Simulation summary

r2SCAN meta-GGA run on monoclinic MgHf7S12 [C2/m], non-spin-polarized finished: ΔHf = -1.75 eV atom⁻¹
r2SCAN+U run on monoclinic LiCa3Fe12Ti16O48 [Cm] finished: ΔHf = -2.74 eV atom⁻¹
r2SCAN+rVV10 run on cubic LiPtZn2 [F-43m] finished: ΔHf = -0.45 eV atom⁻¹
r2SCAN+rVV10 run on Ni7Ga16TeS32 [C2/m] finished: ΔHf = -0.68 eV atom⁻¹